compound & case & theory & remark & electronic energy of reaction [eV] & reaction Gibbs energy at 200 °C with all gaseous species at partial pressures of 1 bar [eV] & reaction Gibbs energy at 300 °C with all gaseous species at partial pressures of 1 bar [eV] & reaction Gibbs energy at 400 °C with all gaseous species at partial pressures of 1 bar [eV] \\
\hline
the reaction Mo(PhMe)2(g) + 7 HCHO(g) → Mo(s) + 7 C2H2(g) + 7 CO(g) + 8 H2(g) & - & rev-vdW-DF2 & this method missed its lab check, putting depositions too far uphill & 19.31 & 7.49 & 5.46 & 3.40 \\
reaction Ir(C2H4)2Cp(g) + 49/2 H2O2(g) → Ir(s) + 9 CO2(g) + 31 H2O(g) & - & rev-vdW-DF2 & this method missed its lab check, putting depositions too far uphill & -77.23 & -86.97 & -88.90 & -90.78 \\
reaction Rh(acac)(cod)(g) + 11 (CH3)2NNH2(g) → Rh(s) + 11 CH3NCH2(g) + 11 HCN(g) + 2 CO(g) + 41/2 H2(g) & acac: acetylacetonate, cod: 1,5-cyclooctadiene & r2SCAN+rVV10//rev-vdW-DF2 & this method missed its lab check, putting depositions too far uphill & 27.56 & -1.13 & -5.86 & -10.66 \\
reaction Ti(N(CH3)2)3Cp(g) + 4 Al(CH3)3(g) + 9/2 H2(g) → Al3Ti(s) + AlCp(g) + 3 CH3NCH2(g) + 12 CH4(g) & - & rev-vdW-DF2 & this method missed its lab check, putting depositions too far uphill & -2.97 & -5.71 & -6.37 & -6.99 \\